Simulation summary

Ta2Si (#140) (+1.6% uniaxial strain along [100]) was studied in PET-MAD-S 1.6 (machine-learned potential), where its energy relative to the unstrained cell equals 3.194 meV/atom and its uniaxial stress, positive in tension equals 4.071 GPa.
Within DFT-r2SCAN, Bi8O8Te3S (#123) (+1.5% shear strain between [110] and [001]) is found to have an energy relative to the unstrained cell of 0.116 meV/atom and a shear stress of 0.128 GPa.